At the r²SCAN level, V3W3Si2 [R32] shows a small-sphere absorption in water over the 400–700 nm range of 8.7 μm²/μm³ and a small-sphere absorption in water over the 700–1350 nm range of 3.2 μm²/μm³. According to r²SCAN, monoclinic LaGaC (lanthanum gallium carbide) [C2/m] has a D(E_F) of 0.21 per eV per atom.